Cu2GaIn3 (P-4m2) by PBEsol -> E_form -0.02 eV atom⁻¹
orthorhombic Al5Mo3 (Cmmm) by HSE06 (remark: doubtful: it includes the strain energy of another functional's geometry) -> E_form -0.18 eV atom⁻¹
rhombohedral Cu5Si (R32) by PBEsol -> mean atomic volume 11.4 Å3/atom
orthorhombic In2AgNi2Pd (Cmmm) by PBEsol -> D(E) averaged from about 0.2 eV below to about 0.2 eV above EF 0.612 states/eV per atom, modulus of rigidity (Hill average) 41.89 GPa, isotropic Young's modulus in the Voigt–Reuss–Hill (VRH) scheme 112.2 GPa, Poisson's ratio (Hill) 0.339, polycrystalline longitudinal sound velocity 4.394 km/s, shear sound speed (polycrystalline) 2.170 km/s